First-principles data

* ferroelectric Pca2_1 Hf<sub>0.5</sub>Zr<sub>0.5</sub>O<sub>2</sub>(001) film sandwiched between Ti-terminated TiN(111) electrodes under short-circuit conditions, 8 cation planes thick, ordered alloy, rock-salt TiN strained to fit the film, abrupt single-domain model, polarization counted from cubic fluorite, polarized from bottom to top, with one added O atom between cation planes 1 and 2 from the bottom, one per 79 Å², neutral cell: r2SCAN+rVV10 (remark: not checked against measurements; the film became distorted at an interface) formation energy of the added O (relative to O2 at 0 K, uncorrected) -2.72 eV, number of electrons that the defect gives the bottom electrode's own atoms (Bader) -0.02, number of electrons that the defect gives the top electrode's own atoms (Bader) -0.04, Bader charge of the added O -1.25 e